DFT results

LAK on r2SCAN geometries gives an In atom (with a share of the trapped electrons; neighbours O at 2.13, 2.16, 2.16 and 2.20 Å; nearest metal In at 2.84 Å; 1.89 Å from the defect) at an O vacancy holding one H (charge -1; as H on metal; the missing O was bonded to 3 In; nearest metals In at 1.6 Å, In at 1.9 Å, In at 2.1 Å, Zn at 3.0 Å and Zn at 3.3 Å) in InGaZnO4 (amorphous, low density, 4.75 g/cm³) (remark: such values missed their lab check, which had only other elements; a learned potential made the glass; it may ionize in a larger cell; metals trap two of the electrons, and in HSE06 such forms are almost never as stable as charge +1; the sign means little, as η is near 1) a nuclear quadrupole interaction constant C_Q(¹¹⁵In) of -133 MHz and a quadrupolar asymmetry parameter η_Q of 0.95.